At the r²SCAN+rVV10 level, the Ge(111) surface with each top-layer Ge bonded to one H, after 1.6 O/nm² are adsorbed (1.25 nm² cell) (remark: this method missed its lab check on level shifts) shows a valence band edge of the top half of the slab, referenced to the vacuum level of -4.66 eV and a CBM of the slab's upper half vs. vacuum of -3.89 eV.
At the HSE06//r²SCAN+rVV10 level, pristine (2×2) adatom–rest-atom Si(111) slab after HBr adsorption at 5.9 per nm² (1.53 nm² cell) (remark: a rebuilt layer, which a real surface needn't reach; r2SCAN+rVV10 missed its lab check on level shifts) shows a valence band edge of the top half of the slab, referenced to the vacuum level of -5.87 eV and a CBM of the slab's upper half vs. vacuum of -4.19 eV.